## orthorhombic Th₃IrSe₂ (Immm, #71)
DFT-r2SCAN results
shear modulus: 38 GPa
Young's modulus: 99 GPa

## Zr5Al2C3 (R-3m)
DFT-r2SCAN results
density: 5.48 g/cm³
energy above competing phases: 30 meV/atom
cohesive energy: 6.66 eV/atom
states at Fermi level: 0.26 per eV per atom

## LiCdCl3 (Pnma)
DFT-HSE06 results
computed band gap: 4.62 eV

## tetragonal Cu₂InGaTe₄ (I4̄, #82)
AMSET without the carriers' screening of phonons (r2SCAN's bands fitted to HSE06's, with spin-orbit coupling) results
mobility of holes at 900 K by AMSET: 57 cm²/(V s)
Seebeck coefficient with 10¹⁹ holes per cm³ at 900 K by AMSET: 407 μV/K
mobility of holes at 900 K by AMSET along the second-best axis: 55 cm²/(V s)
rate at which polar phonons scatter holes in the pure crystal at 900 K: 53.4 per ps
share of polar phonons in the pure crystal's scattering of holes at 900 K: 88 %
conductivity with 10¹⁹ holes per cm³ at 900 K by AMSET: 75 S/cm